Calculated properties

[BEEF-vdW] Hf4C2SbAs in P-6m2, Nb substituting for Hf (site 1 of 2), 1 in 16: mean density of states in a window of roughly ±0.4 eV centred on E_F = 0.410 states/eV per atom